antipolar o-phase of HfO$_{2}$ with space group P 2_1/b 2_1/c 2_1/a (Pbca), lattice-matched to the polar phase's (111) plane under -1% biaxial strain, in its own preferred orientation by energy | r2SCAN+rVV10 (remark: not checked against measurements) | energy difference from the polar Pca2_1 film, E − E$_{film}$(Pca2_1) -23.0 meV per formula unit
tetragonal polymorph of Hf$_{0.5}$Zr$_{0.5}$O$_{2}$ (P42/nmc) with germanium replacing 6.25% of the host cations, coherent with the (001) plane of the polar phase at -3% biaxial strain, in its own most stable orientation, one SQS supercell (Hf$_{15}$Zr$_{15}$Ge$_{2}$O$_{64}$) | DFT-PBEsol (remark: the same calculation in r2SCAN+rVV10 missed its lab check; the tetragonal cell is distorted, and is tetragonal only on average) | energy difference from the polar Pca2_1 film, E − E$_{film}$(Pca2_1) -31.1 meV per formula unit